DFT results

[DFT (r2SCAN)] MgCoNiGa (F-43m): average QTAIM atomic volume of Mg = 4.9 Å3, average QTAIM atomic volume of Co = 15.2 Å3, average QTAIM atomic volume of Ni = 15.7 Å3, average QTAIM atomic volume of Ga = 14.6 Å3
[hybrid DFT (HSE06)] LiNiUSe3 (P21/m): calculated minimum direct band gap = 1.10 eV